Formula & Case & Method & Remark & Activation barrier for the back reaction starting from separately adsorbed products [eV] \\
\hline
the reaction HCOOH* + F* → HCOO* + HF* on Mo(110) precovered with 10.7 F per nm² & 1.12 nm² cell & optB88-vdW//rev-vdW-DF2 & the same calculation in rev-vdW-DF2 missed its lab check on clean surfaces' barriers; an adsorbed state may be short-lived; the layer rearranges into a higher form than its reference, and a lower one may exist; the layer has a lower arrangement that the search missed & 0.37 \\